DFT results

trigonal TiMo<sub>2</sub>NbS<sub>8</sub> in P3m1, #156, antimony atom occupying a molybdenum lattice site (site 2 of 2), 1 in every 6 substituted
functional: DFT (LDA)
remark: doubtful: it includes the strain energy of another functional's geometry
substitution energy: 4.93 eV

monoclinic Sc<sub>4</sub>AlInN<sub>6</sub> in C2, #5, silicon atom occupying a nitrogen lattice site (site 1 of 3), 1 in every 24 substituted
functional: MACE-MPA-0 (machine-learned potential)
substitution energy: 5.58 eV

monoclinic Si<sub>6</sub>C<sub>5</sub>Ge in Cm, #8, arsenic atom occupying a carbon lattice site (site 3 of 5), 1 in every 15 substituted
functional: DFT-r2SCAN
substitution energy: 1.63 eV

trigonal Ga<sub>4</sub>PAs<sub>2</sub>Sb in P3m1, #156, carbon atom occupying a phosphorus lattice site, 1 in every 4 substituted
functional: DFT-PBEsol
remark: doubtful
substitution energy: 2.56 eV

monoclinic ordered Mg<sub>0.4</sub>Zn<sub>0.6</sub>O in C2/m, #12, nitrogen atom occupying an oxygen lattice site (site 1 of 3), 1 in every 15 substituted
functional: SevenNet-0+D3(BJ) (machine-learned potential)
substitution energy: 4.10 eV

monoclinic ordered In<sub>0.2</sub>Al<sub>0.8</sub>Sb in Cm, #8, silicon atom occupying an antimony lattice site (site 2 of 5), 1 in every 15 substituted
functional: DFT-PBEsol
remark: doubtful
substitution energy: 0.98 eV

trigonal TaPtS<sub>3</sub>Se in P3m1, #156, chlorine atom occupying a sulfur lattice site (site 2 of 3), 1 in every 12 substituted
functional: PBE+D3(BJ)
substitution energy: 0.76 eV

B11 TiAg, gold atom occupying a silver lattice site, 1 in every 16 substituted
functional: WC
remark: doubtful: it includes the strain energy of another functional's geometry
substitution energy: -0.61 eV

monoclinic TaMo<sub>3</sub>S<sub>6</sub>Se<sub>2</sub> in Pm, #6, bromine atom occupying a sulfur lattice site (site 2 of 6), 1 in every 12 substituted
functional: PET-OMat-S (machine-learned potential)
remark: doubtful: it includes the strain energy of another functional's geometry
substitution energy: 0.17 eV

Bi3V3N8 in Pm, Sn substituting for V (site 3 of 3), 1 in 6
functional: MACE-MPA-0 (machine-learned potential)
substitution energy: 2.60 eV

Bi<sub>3</sub>SbSe<sub>3</sub>Te<sub>3</sub>, iodine atom occupying a selenium lattice site (next to 3 Bi) in a sheet, 1 in every 6 substituted
functional: SevenNet-0 (machine-learned potential)
substitution energy: -0.25 eV

rhombohedral ordered In<sub>0.5</sub>Ga<sub>0.5</sub>Te in R-3m, #166, lead atom occupying an indium lattice site, 1 in every 7 substituted
functional: PET-OMat-S (machine-learned potential)
substitution energy: -0.03 eV

monoclinic TiSi<sub>2</sub> in C2/c, #15, germanium atom occupying a silicon lattice site (12-fold site), 1 in every 20 substituted
functional: SevenNet-0 (machine-learned potential)
substitution energy: 0.33 eV

rhombohedral AlGaNP in R3m, #160, silicon atom occupying a phosphorus lattice site, 1 in every 7 substituted
functional: DFT-PBEsol
substitution energy: 2.24 eV

trigonal TaWS<sub>2</sub>Se<sub>2</sub> in P3m1, #156, bismuth atom occupying a tantalum lattice site (next to 3 S and 3 Se), 1 in every 6 substituted
functional: r2SCAN+rVV10
remark: doubtful: it includes the strain energy of another functional's geometry
substitution energy: 4.90 eV

monoclinic ordered Sn<sub>0.25</sub>Ge<sub>0.75</sub>C in Pm, #6, aluminum atom occupying a germanium lattice site (site 1 of 3), 1 in every 12 substituted
functional: DFT-r2SCAN
substitution energy: -0.93 eV

trigonal ordered Mg<sub>0.5</sub>Zn<sub>0.5</sub>O in P3m1, #156, yttrium atom occupying a magnesium lattice site, -1.5% biaxial strain in the (0001) plane, 1/9 doping
functional: SevenNet-l3i5 (machine-learned potential)
substitution energy: -0.32 eV

rhombohedral ordered AlP<sub>0.5</sub>As<sub>0.5</sub> in R3m, #160, germanium atom occupying an aluminum lattice site (next to 3 As and 1 P), in-plane biaxial strain of +0.5%, (0001) orientation (pseudocubic {111}), 1-in-14 substitution
functional: MS2
remark: doubtful: it includes the strain energy of another functional's geometry
substitution energy: 2.22 eV

oP10-FeB<sub>4</sub>, molybdenum atom occupying an iron lattice site, 1 in every 8 substituted
functional: MACE-MPA-0 (machine-learned potential)
substitution energy: 0.62 eV

SbVSe4 in P-6m2, Mo substituting for V, 1 in 4
functional: SevenNet-0 (machine-learned potential)
remark: doubtful: it includes the strain energy of another functional's geometry
substitution energy: 0.04 eV

monoclinic Ta<sub>2</sub>O<sub>2</sub>F<sub>3</sub> in C2/c, #15, antimony atom occupying a tantalum lattice site, 1 in every 8 substituted
functional: DFT-PBE
substitution energy: 2.29 eV

Ga5P4As in Cm, Mg substituting for Ga (site 2 of 5), 1 in 15
functional: DFT-PBEsol
substitution energy: 0.67 eV

In5AlN6 in P3m1, Si substituting for N (site 1 of 6), 1 in 18
functional: DFT-r2SCAN
substitution energy: 3.61 eV

InAl4As4Sb in Imm2, Si substituting for Al (site 2 of 4), 1 in 12
functional: PET-OMAD-S (machine-learned potential)
substitution energy: 0.87 eV

monoclinic Ag<sub>4</sub>PdCuSn<sub>2</sub> in Pm, #6, gold atom occupying a palladium lattice site, 1 in every 4 substituted
functional: WC
remark: doubtful: it includes the strain energy of another functional's geometry
substitution energy: 0.47 eV

rhombohedral InCu<sub>3</sub>O<sub>2</sub> in R-3m, #166, zinc atom occupying an indium lattice site, 1 in every 4 substituted
functional: DFT-PBE
substitution energy: 0.51 eV

zinc-blende AlP in F-43m, N substituting for P, 1 in 16
functional: PBE+D3
remark: doubtful: it includes the strain energy of another functional's geometry
substitution energy: -0.39 eV

hexagonal Ti<sub>3</sub>Al in P6<sub>3</sub>/mmc, #194, gallium atom occupying an aluminum lattice site, 1 in every 6 substituted
functional: DFT-r2SCAN
substitution energy: -0.18 eV

Cd3GeS4 in R3m, In substituting for Ge, 1 in 4
functional: PET-OMAD-S (machine-learned potential)
substitution energy: -0.48 eV

hexagonal WVO<sub>4</sub> in P-6m2, #187, fluorine atom occupying an oxygen lattice site (next to 3 W), 1 in every 16 substituted
functional: PBE+D3(BJ)
substitution energy: 1.48 eV

alpha-MnS in Fm-3m, P substituting for S, 1 in 16
functional: DFT-PBE
remark: not the ground state
substitution energy: 0.59 eV

monoclinic Ta<sub>5</sub>NbN<sub>3</sub> in Cm, #8, oxygen atom occupying a nitrogen lattice site (site 2 of 2), 1 in every 9 substituted
functional: SevenNet-l3i5 (machine-learned potential)
substitution energy: 0.16 eV